Calculated properties

| compound | symmetry | case | functional | remark | result |
|---|---|---|---|---|---|
| YMnNiGe2 | I-4m2 | - | HSE | - | calculated band gap 0.0 eV |
| tetragonal SnCrO4(100) surface | I-4m2, tetragonal | 5.7 Å film | r²SCAN+rVV10 | - | electron affinity 5.4 eV |
| hexagonal MoWCr2N4 | P-6m2, hexagonal | - | r²SCAN | - | density of states within about 0.2 eV of the Fermi level 0.523 states/eV per atom; shear modulus (Hill average) 232.9 GPa; Young's modulus (Hill average) 575.7 GPa; elastic constant C11 638.8 GPa; elastic constant C12 206.2 GPa; elastic constant C13 204.2 GPa |
| KH2MnPO5 | Pmn21 | (100) surface, 11.3 Å film | r²SCAN | not the ground state | distance between the film's outermost nuclei 10.35 Å; shortest distance between two atoms 0.980 Å |
| orthorhombic Ga2Ba3Ge2(010) surface | Immm, orthorhombic | 7.5 Å film | HSEsol | - | calculated band gap 0.0 eV |
| rhombohedral Pd3RhAs8(0001) surface | R-3, rhombohedral | 10.4 Å film | GGA-PBEsol | doubtful: the cells may differ in a second way, such as a distortion that only some of them made, so their differences needn't come from the stated change | work function 4.8 eV |
| rhombohedral Mn3Hf2Ge | R-3m, rhombohedral | V(Hf)⁰ defect, 24-atom cell | AM05 | - | density of states within about 0.4 eV of the Fermi level 1.262 states/eV per atom; net spin moment of the cell 0.001 μB; largest spin moment on one atom 0.002 μB |
| tetragonal GaFeLa2C | P4/mmm, tetragonal | - | HSE | doubtful | volume 22 Å³/atom |
| trigonal VInCaF6 | P312, trigonal | Cu(i)⁰ defect, 27-atom cell | GGA-PBEsol | - | net spin moment of the cell 7 μB; largest spin moment on one atom 1.842 μB |
| tetragonal NpAs2(100) surface | P4/nmm, tetragonal | 7.8 Å film | GGA-PBEsol | - | surface energy 1.5 J/m2 |
| Cu3AsS2Se2 | Fmm2 | Sb substituting for As, 1 in 4 | r²SCAN+rVV10+SOC | - | density of states within about 0.4 eV of the Fermi level 0.286 states/eV per atom |
| cubic RhMoZr2 | Fm-3m, cubic | - | LDA (VWN) | doubtful | density of states within about 0.4 eV of the Fermi level 0.875 states/eV per atom |
| In5Ga3Te2Se6 | P1 | Cl substituting for Se (site 3 of 6), 1 in 12 | PET-OMat-S (machine-learned potential) | doubtful: it includes the strain energy of another functional's geometry | substitution energy -0.2 eV |
| tetragonal BiIn | P4/nmm, tetragonal | As(Bi) defect, 1 in 16 | AM05 | - | density of states within about 0.4 eV of the Fermi level 0.353 states/eV per atom |
| NaAg2AsO4 | I-42m | - | HSE | - | formation energy -1.0 eV/atom |
| tetragonal GaPdRuHf(100) surface | I-4m2, tetragonal | 10.5 Å film | HSE | doubtful: it includes the strain energy of another functional's geometry | surface energy 2.1 J/m2 |